Calculated properties

Task: estimate the PBEsol result for a single hafnium atom on the (110) face of molybdenum (remark: the same calculation in r2SCAN+rVV10 missed its lab check on barriers).
Answer: adatom migration barrier for hopping in the most favorable direction 0.356 eV

Task: estimate the RPBE result for a single Ir adatom on Ir(111) with In in a quarter of its top layer (remark: not checked against measurements; the added element's arrangement is assumed).
Answer: adatom migration barrier for hopping in the most favorable direction 0.906 eV and barrier for replacement of a surface-layer atom by the adatom (exchange process) 1.053 eV

Task: estimate the RPBE result for an isolated Ru adatom on Cu(111) with 25% Ge in the top layer (remark: not checked against measurements; functionals disagree on its spin; the added element's arrangement is assumed).
Answer: adatom migration barrier for hopping in the most favorable direction 0.362 eV and barrier for replacement of a surface-layer atom by the adatom (exchange process) 0.224 eV

Task: estimate the HSE06//r2SCAN+rVV10 result for a single Ni adatom on monolayer MoS2 under 1.5% of biaxial tension (remark: the same calculation in r2SCAN+rVV10 missed its lab check on barriers).
Answer: adatom migration barrier for hopping in the most favorable direction 0.741 eV

Q: What does r2SCAN+rVV10 give for an isolated Ru adatom on Co(0001) with 25% Ir in the top layer (remark: not checked against measurements; the added element's arrangement is assumed)?
A: The adatom migration barrier for hopping in the most favorable direction is 0.405 eV.

Q: What does PBEsol give for a single silicon atom on the (110) face of tantalum (remark: the same calculation in r2SCAN+rVV10 missed its lab check on barriers)?
A: The adatom migration barrier for hopping in the most favorable direction is 0.766 eV.

Q: What does PBEsol give for one Rh adatom on Rh(111) with substitutional Mn at x = 0.25 in the first atomic layer (remark: not checked against measurements; the added element's arrangement is assumed)?
A: The adatom migration barrier for hopping in the most favorable direction is 0.236 eV.

Q: What does r2SCAN+rVV10 give for an isolated Mo adatom on Ru(0001) with 25% Al in the top layer (remark: not checked against measurements; the program warned about an electronic state; the slab's magnetism may be an artefact; the added element's arrangement is assumed)?
A: The adatom migration barrier for hopping in the most favorable direction is 1.410 eV.

Q: What does r2SCAN+rVV10 give for a single Cu adatom on diamond(111), with one H on each top C atom (remark: this method missed its lab check on barriers; a lower site between the capping atoms may have been missed; the search for paths was incomplete)?
A: The adatom migration barrier for hopping in the most favorable direction is 0.011 eV.

Task: estimate the r2SCAN+rVV10 result for an isolated Cu adatom on W(110) with 25% Ge in the top layer (remark: not checked against measurements; the added element's arrangement is assumed).
Answer: adatom migration barrier for hopping in the most favorable direction 0.589 eV and barrier for replacement of a surface-layer atom by the adatom (exchange process) 0.413 eV

Q: What does rev-vdW-DF2 give for a single Al_ad on TiN(111) + 1 ML O (adlayer at the next N lattice positions) (remark: the same calculation in r2SCAN+rVV10 missed its lab check on barriers; an idealized termination)?
A: The adatom migration barrier for hopping in the most favorable direction is 0.404 eV.

Task: estimate the PBEsol result for a single Ru adatom on bare wurtzite ZnO(10-10) (remark: the same calculation in r2SCAN+rVV10 missed its lab check on barriers; a lower route may have been missed; the adatom is metastable, as it's lower once it enters or rearranges the surface; it may sink or react before it hops; assumes that the spin changes freely along the path; functionals disagree on its spin).
Answer: adatom migration barrier for hopping in the most favorable direction 0.420 eV and surface migration energy by the hopping mechanism, second easiest direction 1.267 eV